{"formula": "gas-phase dissociative ionization e⁻ + GaMe2(acac) → GaMe2 + acac⁺ (rearranged) + 2 e⁻", "case": "acac: acetylacetonato", "xc": "B2GP-PLYP-D3(BJ)//ωB97X-D3(BJ)", "remark": "not checked against measurements", "thermochemical reaction threshold ΔE(0 K) [eV]": 13.18}
{"formula": "pair of neutral Mg and Ir atoms in vacuum", "case": "lowest state found, head-on (180° c.m. scattering), c.m. energies", "xc": "scalar-relativistic LDA", "remark": "not checked against measurements", "classical turning point at 300 eV [Å]": 0.775, "classical turning point at 1000 eV [Å]": 0.548, "classical turning point at 3000 eV [Å]": 0.3796}
{"formula": "Cl_Ti in TiSi2(131) (C54 phase, Si/Ti termination, site depth 2.8 Å)", "case": "a < b < c setting, Cl relaxes off-site", "xc": "BEEF-vdW on rescaled rev-vdW-DF2 geometries", "remark": "the same calculation in rev-vdW-DF2 missed its lab check on pure metals; metastable, as a structure with a displaced host atom lies over 1 eV lower; reference state: a host atom moved far off its site; reference state: metastable, as a structure with a displaced host atom lies lower", "segregation energy ΔE_seg referenced to a like site 4.6 Å beneath the surface (negative values favour this site) [eV]": -0.20}
{"formula": "4-cation-layer rutile (P42/mnm) TiO2(110) slab in vacuum", "case": "2×1 slab, coverage of 2 NH3 per 38 Å² on each face", "xc": "r2SCAN+rVV10", "[E(slab + n NH3) − E(bare slab) − n E(NH3)]/n [eV]": -0.947}
{"formula": "gas-phase dissociative ionization e⁻ + SiH2(OMe) → SiH2⁺ + OCH3 + 2 e⁻", "xc": "B2GP-PLYP-D3(BJ)//ωB97X-D3(BJ)", "remark": "not checked against measurements", "thermochemical reaction threshold ΔE(0 K) [eV]": 12.70}
{"formula": "In-Ga-Zn oxide (amorphous, 2:1:2 metal atomic ratio)", "case": "O atom (neighbours Zn at 1.99 Å (which has 4 O), Zn at 1.99 Å (4 O), In at 2.16 Å (5 O), In at 2.26 Å (6 O); 2.7 Å from the defect) at interstitial H (charge 0; as H on metal; nearest metals Zn at 1.7 Å, In at 2.0 Å, Zn at 3.1 Å, In at 3.2 Å and Ga at 3.3 Å)", "xc": "HSE06 on r2SCAN geometries", "remark": "a learned potential made the glass; the structure isn't a minimum in HSE06; this form is never the stable one in HSE06", "¹⁷O isotropic hyperfine coupling constant [MHz]": -21.6, "smallest-magnitude principal component of the oxygen-17 hyperfine interaction [MHz]": -7.7, "¹⁷O HFC tensor principal value of intermediate magnitude [MHz]": -7.9, "principal ¹⁷O hyperfine coupling constant of largest magnitude [MHz]": -49.1}
{"formula": "fluorinated monoclinic ZrO2(-111), with 18.0 F per nm²", "case": "reaction Zr(acac)3* + F* + Hacac(g) → Zr(acac)4* + HF(g) at a top Zr atom (originally bonded to already come out onto the surface, 6.4 Å from its site, and has 6 F), in a rebuilt form of the surface, 1.33 nm² cell", "xc": "ωB97M-V//r2SCAN+rVV10", "remark": "not checked against measurements; a state may be metastable; crowded by its periodic images; includes a rearrangement of the surface; the surface has many rebuilt forms, and lower ones may exist; the surface is metastable, as it has a lower form", "ligand-uptake reaction energy [eV]": 0.61}
{"formula": "wurtzite Al0.75Sc0.25N with silicon substituted on 12.5% of cation sites and a compensating cation-vacancy concentration of 4.17% of cation sites", "case": "zero external stress, single Al28Sc12Si6N48 SQS cell, concerted ferroelectric switching via layered hexagonal geometry", "xc": "GGA-PBEsol", "remark": "the same calculation in r2SCAN+rVV10 missed its lab check; real films switch at far lower fields", "intrinsic coercive field from the maximum slope of the switching path, forward [MV/cm]": 16.6, "intrinsic switching field from the maximum slope of the energy path, backward [MV/cm]": 17.2}
{"formula": "Ge(100)-(2×1), with one Cl on each dimer atom", "case": "etch step (*Ge)2GeCl2 → the surface without it + GeCl2(g) (GeCl2 leaving; once the site has reacted with 1 HCl), 1.28 nm² cell", "xc": "HSE06-D3(BJ)//r2SCAN+rVV10", "remark": "not checked against measurements; includes the strain of a crowded layer", "ΔE_rxn (to adsorbed products) [eV]": 1.34}
{"formula": "amorphous In-Ga-Zn oxide (In:Ga:Zn = 5:1:6)", "case": "O atom (bonded to 3 In and 1 Zn; 3.83 Å from the defect) at an O vacancy (charge 0; the missing O was bonded to 4 In; nearest metals In at 1.5 Å, In at 2.1 Å, In at 2.2 Å, In at 2.6 Å and Zn at 3.7 Å)", "xc": "HSE06 on r2SCAN geometries", "remark": "such values missed their lab check; a learned potential made the glass", "nuclear quadrupole coupling constant C_Q of ¹⁷O [MHz]": -0.89}
{"formula": "wurtzite GaN with Gd on 8.33% of the cation sites", "case": "(0001) film at 0% biaxial strain, one quasi-random Ga44Gd4N48 cell, uniform polarization reversal through the layered hexagonal structure", "xc": "HSE06 on r2SCAN+rVV10 geometries", "remark": "not checked against measurements", "ferroelectric switching energy barrier [meV per formula unit]": 511.5}
{"formula": "otherwise H-covered Si(001)-2×1", "case": "reaction SiHCl3(g) → SiHCl2* + Cl* (dissociative adsorption; SiHCl2 goes to the Ge atom and Cl to the Si atom) at the two atoms of one dimer (bare Si and bare Ge), 2.36 nm² cell", "xc": "transition-state theory on RPBE//r2SCAN+rVV10", "remark": "r2SCAN+rVV10 missed its lab check on barriers", "lg(r/s⁻¹) per free surface site, gas → TS, 1 Torr, 400 °C": -3.4, "lg(r/s⁻¹) per free surface site, gas → TS, 1 Torr, 600 °C": -2.3, "lg(r/s⁻¹) per free surface site, gas → TS, 1 Torr, 800 °C": -1.6, "lg(r/s⁻¹) per free surface site, gas → TS, 1 Torr, 1000 °C": -1.1}
{"formula": "wurtzite-type GaN(0001) layer contacted on both sides by grounded CoAl(110) electrodes", "case": "ferroelectric: 8 cation layers, single domain, electrodes: CsCl-type CoAl strained to the ferroelectric, interfaces: abrupt", "xc": "HSE06 band edges on the r2SCAN+rVV10 line-up", "remark": "this method missed its lab check; sensitive to spin; in GaN, electron barriers came out too high and hole barriers too low", "Schottky barrier for electrons Φ_Bn (P away from the contact) [eV]": 0.97, "Schottky barrier for electrons Φ_Bn (P toward the contact) [eV]": 1.82, "p-type Schottky barrier with polarisation pointing away from the interface [eV]": 2.27, "hole barrier Φ_h at the interface with positive bound polarization charge [eV]": 1.42}
{"formula": "B substituting for Si at the coincidence interface of C54 TiSi2(001) with Ti-terminated TiN(111)", "case": "solute density one per 1.38 nm², 7:19 coincidence cell, 4.2° rotation, TiN strained by -3.1% and -3.6%, cell setting with a shortest and c longest", "xc": "GGA-PBEsol", "remark": "the same calculation in r2SCAN missed its lab check; an idealized interface, with no sites tried inside the TiN; the host has moments that may be an artifact; the interface was relaxed in a higher electronic state; the conductor would break within itself first", "effect of solute on work of separation, per solute atom, Rice-Wang (positive = cohesion-enhancing, negative = embrittling), TiSi2-side fracture surface carrying the solute [eV]": -0.72}
{"formula": "reaction Co(Cp)* → Co* + (Cp)* on Al/Co-terminated CoAl(110)", "xc": "r2SCAN+rVV10//rev-vdW-DF2", "remark": "this method puts whole depositions too far uphill; the energy of spin polarization is rev-vdW-DF2's; the program warned about an electronic state; the slab's lower magnetic state isn't used", "ΔE of reaction with adsorbates at infinite separation [eV]": 0.85}
{"formula": "amorphous In-Ga mixed oxide with a molar In-to-Ga ratio of 1:2", "case": "Ga atom (bonded to 5 O; 3.54 Å from the defect) at an O vacancy (charge +2; the missing O was bonded to 1 In and 2 Ga; nearest metals In at 1.9 Å, Ga at 2.0 Å, Ga at 2.1 Å, In at 3.3 Å and In at 3.4 Å)", "xc": "LAK on r2SCAN geometries", "remark": "such values missed their lab check; a learned potential made the glass; includes a lasting rearrangement of the glass; the sign means little, as η is near 1", "⁷¹Ga C_Q [MHz]": -27.3}
{"formula": "amorphous In-Zn oxide (In:Zn = 1:3)", "case": "Zn atom (neighbours O at 1.89, 1.98, 2.00 and 2.03 Å; nearest metal Zn at 2.61 Å), defect-free, quenched sample 2", "xc": "r2SCAN ΔSCF", "remark": "not checked against measurements; a learned potential made the glass", "ΔBE(Zn 2p) relative to the Zn mean in the defect-free film [eV]": 0.05}
{"formula": "amorphous In-Ga mixed oxide with a molar In-to-Ga ratio of 1:5", "case": "Ga atom (neighbours O at 1.89, 1.90, 1.93 and 2.20 Å; H at 1.55 Å; nearest metal Ga at 2.69 Å; 1.55 Å from the defect) at an O vacancy holding one H (charge -1; as H on metal; the missing O was bonded to 3 Ga; nearest metals Ga at 2.1 Å, Ga at 2.2 Å, Ga at 2.3 Å, Ga at 3.1 Å and Ga at 3.7 Å)", "xc": "HSE06 ΔSCF on r2SCAN geometries", "remark": "not checked against measurements; a learned potential made the glass; metals trap two of the electrons, and in HSE06 such forms are almost never as stable as charge +1; includes a lasting rearrangement of the glass; without the cell's charged background, about 0.2 eV higher per unit of positive charge", "ΔBE(Ga 2p) relative to the Ga mean in the defect-free film [eV]": -0.18}
{"formula": "gas-phase abstraction Nb((CH3)3CN)(N(CH3)2)3 + H → Nb((CH3)3CN)(CH3NCH2)(N(CH3)2)2 + H2", "xc": "transition-state theory with Eckart tunneling on ωB97M-V//ωB97X-D3(BJ)", "remark": "not checked against measurements", "log₁₀[k_∞(100 °C)/(cm³ molec⁻¹ s⁻¹)]": -12.4, "log₁₀[k_∞(200 °C)/(cm³ molec⁻¹ s⁻¹)]": -11.9, "log₁₀[k_∞(300 °C)/(cm³ molec⁻¹ s⁻¹)]": -11.6, "log₁₀[k_∞(400 °C)/(cm³ molec⁻¹ s⁻¹)]": -11.4}
{"formula": "a single Ru adatom on one layer of pseudomorphic Al on Cu(111)", "xc": "GGA-PBEsol", "remark": "the same calculation in r2SCAN+rVV10 missed its lab check on metal adatoms; the adatom is metastable, as it's lower once it enters or rearranges the surface; the adatom is partly embedded, or the surface buckles under it; the added element's arrangement is assumed", "adatom adsorption energy, E_ads = E(slab+atom) − E(slab) − E(atom) [eV]": -7.015}
{"formula": "gaseous Au(CNMe)", "case": "name: (methyl isocyanide)gold", "xc": "ωB97M-V//ωB97X-D3(BJ)", "Au 6s character of the orbital vacated on vertical ionization [%]": 67, "C 2s character of the orbital vacated on vertical ionization [%]": 12, "Au 5d character of the orbital vacated on vertical ionization [%]": 5, "portion of the vertically ionised orbital falling outside the shells occupied in the free atoms [%]": 13, "hole-orbital RMS radius (vertical ionisation) [Å]": 1.7}
{"formula": "silanol-terminated SiO2(101) in the α-cristobalite structure, α_OH = 4.9 OH/nm² (single silanols only)", "case": "reaction O-H* + AlCl3 → O-AlCl2* + HCl (first ligand exchange), surface cell area 1.63 nm²", "xc": "transition-state theory on HSE06-D3(BJ)//r2SCAN+rVV10", "remark": "r2SCAN+rVV10 missed its lab check on barriers; a lower path may exist", "log10 of the surface reaction rate constant in s⁻¹, starting from the adsorbed state, at 100 °C": 3.6, "log10 of the surface reaction rate constant in s⁻¹, starting from the adsorbed state, at 200 °C": 5.4, "log10 of the surface reaction rate constant in s⁻¹, starting from the adsorbed state, at 300 °C": 6.5, "log10 of the surface reaction rate constant in s⁻¹, starting from the adsorbed state, at 400 °C": 7.3}
{"formula": "Cu2O(100) surface bearing 5.6 bridging OH groups per nm², representing the native oxide of copper", "case": "tricarbonyl(trimethylenemethane)ruthenium adsorbed on a full inhibitor layer of aniline (bound by aniline + OH* → C6H6N* + H2O; 4.2 per nm²), less one molecule per cell,, 1.43 nm² surface unit cell", "xc": "transition-state theory on optB88-vdW//r2SCAN+rVV10", "remark": "not checked against measurements; with estimated vibrations", "Arrhenius desorption activation energy of the intact molecule at 250 °C [eV]": 0.73, "log10(k_des/s⁻¹) for molecular desorption at 150 °C": 8.9, "log10(k_des/s⁻¹) for molecular desorption at 250 °C": 10.6, "log10(k_des/s⁻¹) for molecular desorption at 350 °C": 11.7}
{"formula": "lithium- and tantalum-codoped wurtzite AlN, with 16.7% and 16.7% of cation sites occupied, respectively", "case": "fully relaxed Al32Li8Ta8N48 supercell, one special quasi-random structure", "xc": "LDA", "remark": "not checked against measurements", "cell parameter a [Å]": 3.225, "c-axis length [Å]": 4.684}
{"formula": "β-Si3N4(0001) with 6.0 OH and 6.0 NH per nm²", "case": "tricarbonyl(trimethylenemethane)ruthenium adsorbed on a full inhibitor layer of bis(dimethylamino)dimethylsilane (bound by SiMe2(NMe2)2 + H* → SiC4H12N* + C2H7N; 2.0 per nm²), 1.50 nm² cell", "xc": "HSE06-D3(BJ)//r2SCAN+rVV10", "remark": "not checked against measurements; the slab has a lower form", "ΔE_ads for the molecularly adsorbed state (negative = stable) [eV]": -0.46}
{"formula": "Co on Mo's site in free-standing monolayer 2H-MoS2", "xc": "r2SCAN+rVV10 with spin–orbit coupling", "remark": "such values missed their lab check", "(+2/+1) charge transition level above the VBM [eV]": -0.64, "(+2/+1) charge transition level below the CBM [eV]": 2.37, "CTL (+2/+1) w.r.t. vacuum [eV]": -6.76, "(+1/0) charge transition level above the VBM [eV]": 0.23, "(+1/0) charge transition level below the CBM [eV]": 1.50, "CTL (+1/0) w.r.t. vacuum [eV]": -5.90}
{"formula": "one Li atom on a free-standing trigonal-prismatic (1H) MoS2 monolayer missing two adjacent S atoms from its upper face", "xc": "r2SCAN+rVV10", "remark": "this method missed its lab check", "E_ads at the most favorable site, referenced to the isolated atom, positive for binding [eV]": 2.80, "transition-state energy relative to the isolated atom, for passage through the sheet [eV]": 1.80, "energy change on moving one Li atom from the bulk to its most stable site [eV]": -1.18, "ΔE_TS for passing through the sheet (ref. bulk Li) [eV]": 3.42, "energy of the lowest-energy site referenced to the adatom on the pristine sheet [eV]": -0.90, "energy of the penetration transition state referenced to the adatom on the pristine sheet [eV]": 3.71}
{"formula": "wurtzite AlN alloyed with Sc at 16.7% of the cation sites", "case": "(0001) film, equibiaxial strain -2%, one SQS realization, cell contents Al40Sc8N48", "xc": "HSE06 on r2SCAN+rVV10 geometries", "remark": "this method missed its lab check", "calculated VBM–CBM gap (counting any defect levels) [eV]": 5.42}
{"formula": "reaction Rh(acac)(cod)* → Rh(cyclo[CH2CH2CHCHCH2CHCHCH])(acac)* + H* on Rh(111) precovered with 0.6 acac per nm²", "case": "1.57 nm² cell, acac: acetylacetonate, cod: 1,5-cyclooctadiene", "xc": "RPBE//rev-vdW-DF2", "remark": "the reactant is unbound in this method, so this means little", "intrinsic activation energy of the surface step, from the adsorbed reactant [eV]": 0.95}
{"formula": "gaseous TiF(NH3)⁺", "case": "triplet, cation of: amminefluorotitanium", "xc": "ωB97X-D3(BJ)", "net atomic charge of titanium in the Hirshfeld scheme [e]": 0.90, "net atomic charge of fluorine in the Hirshfeld scheme [e]": -0.26, "Hirshfeld charge on the NH3 ligand [e]": 0.36, "net Hirshfeld spin population at the Ti site": 1.93, "net Hirshfeld spin population at the F site": 0.03, "Hirshfeld spin population on the NH3 ligand": 0.05}
{"formula": "MoCl(g) + e⁻ → Mo(g) + Cl⁻(g)", "xc": "CCSD(T)//ωB97X-D3(BJ)", "remark": "not checked against measurements", "thermochemical reaction threshold ΔE(0 K) [eV]": 0.20}
{"formula": "aqueous-phase reaction [Cd(H2O)7]²⁺ + NH2OH → [Cd(NH2OH)(H2O)5]²⁺ + 2 H2O", "case": "ligand, in any protonation state: hydroxylamine", "xc": "ωB97M-V/SMD//B3LYP-D4 with 12 explicit outer waters", "remark": "this method missed its lab check; the method's mean absolute error on like measurements is 1.8 log units", "log K for binding at 25 °C": 2.3, "standard-state reaction Gibbs free energy (25 °C) [kJ mol⁻¹]": -13.2}